Simulation summary

At the r²SCAN+rVV10 level, a Va_In^{×} center in orthorhombic In4Te3 (Pnnm, No. 58) (μ_In at the In-rich limit) shows an energy of formation of 0.4 eV. At the r²SCAN+rVV10 level, a Va_Cu^{×} center in tetragonal Cu3InTe4 (I-42m, No. 121) (μ_Cu at the Cu-rich limit) shows an energy of formation of 0.9 eV. At the r2SCAN level, a neutral Co vacancy in CoNiSi (Pnma) (Co-rich) shows an energy of formation of 0.9 eV. At the r²SCAN+rVV10 level, a Va_Se^{×} center in cubic CdLu2Se4 (Fd-3m, No. 227) (μ_Se at the Se-rich limit) shows an energy of formation of 3.6 eV. According to r²SCAN+rVV10, a Va_Te^{×} center in defect chalcopyrite Ga2Te4Zn (μ_Te at the Te-rich limit) has an energy of formation of 2.4 eV. At the r²SCAN+U level, a neutral O vacancy in wolframite-type MgWO4 (P2/c) (O-rich) shows an energy of formation of 5.6 eV. At the r2SCAN level, a neutral N vacancy in BN (F-43m) (N-rich) shows an energy of formation of 8.4 eV. At the r2SCAN level, a Va_Ca^{×} center in monoclinic Ca2GaPd2 (C2/c, No. 15) (μ_Ca at the Ca-rich limit) shows an energy of formation of 2.5 eV. According to r2SCAN, a Va_Cd^{×} center in ilmenite CdO3Ti (R-3, No. 148) (μ_Cd at the Cd-rich limit) has an energy of formation of 5.3 eV. At the r2SCAN level, a neutral Sb vacancy in K2Pd2Sb (R-3m) (Sb-rich) shows an energy of formation of 3.1 eV. According to r²SCAN+U, a Va_O^{×} center in trigonal BaCo2O8P2 (P-3, No. 147) (μ_O at the O-rich limit) has an energy of formation of 4.3 eV. At the r²SCAN+U level, a Va_V^{×} center in orthorhombic O8Ti3V (C222, No. 21) (μ_V at the V-rich limit) shows an energy of formation of 5.9 eV. At the r2SCAN level, a Va_O^{×} center in tetragonal Ba2MgO7Si2 (P-421m, No. 113) (μ_O at the O-rich limit) shows an energy of formation of 6.0 eV. According to r2SCAN, a neutral C vacancy in Ti3VC4 (Cmmm) (C-rich) has an energy of formation of -0.1 eV. According to r2SCAN, a Va_O^{×} center in trigonal O6PbTeTi (P312, No. 149) (μ_O at the O-rich limit) has an energy of formation of 2.6 eV. At the HSE06 level, a neutral O vacancy in Ag2MoO4 (Fd-3m) (O-rich) shows an energy of formation of 3.2 eV.